First-principles data

(11-26) ZnHfO₃ surface (space group No. 167)
functional: r2SCAN
specific surface energy: 1.38 J m⁻²

(114) TiGa₂ surface (space group No. 141)
functional: r2SCAN
specific surface energy: 1.42 J m⁻²

(111) MnGaSi surface (space group No. 129)
functional: r2SCAN
specific surface energy: 1.21 J m⁻²

(0001) SnSb₂Te₄ surface (space group No. 166)
functional: r²SCAN+rVV10
specific surface energy: 0.16 J m⁻²